According to r2SCAN, V4CSe5 in C2/m has a magnetization M of 0.00 μB per atom.
At the r2SCAN level, Pt₃In₂As in Cmcm shows a ⟨V_Bader⟩(Pt) of 21.3 Å3, a ⟨V_Bader⟩(In) of 17.3 Å3 and a ⟨V_Bader⟩(As) of 16.3 Å3.
At the r2SCAN level, LiCuNp₂O₂Te₂ in P4̄m2 shows an O 2p orbital occupancy per atom of 4.7, an occupied O 2p band centre relative to the VBM of -4.84 eV, a Te 5s orbital occupancy per atom of 1.7, an occupied Te 5s band centre relative to the VBM of -11.60 eV, a Te 5p orbital occupancy per atom of 4.8 and an occupied Te 5p band centre relative to the VBM of -3.13 eV.
According to r2SCAN, MnCo₃Ge₂ in P3̄m1 has a density of states at the Fermi energy of 0.30 per eV per atom.
According to r2SCAN, ZnGa in C2/m has a theoretical Eg of 0.00 eV.
At the HSE06 level, Sr(SH)Br in P6₃mc shows a theoretical Eg of 4.93 eV.
According to r2SCAN+rVV10, Zr2SiAsTe2 in P-4m2 has an imaginary part of the dielectric constant due to interband transitions at 3 eV of 15 and an imaginary part of the dielectric constant due to interband transitions at 5 eV of 12.
According to r2SCAN, MgRh₂Bi in Fm3̄m has an abs(m_spin) on Rh (SOC) of 0.42 μ_B and a total spin moment (SOC included) of 0.85 μB per formula unit.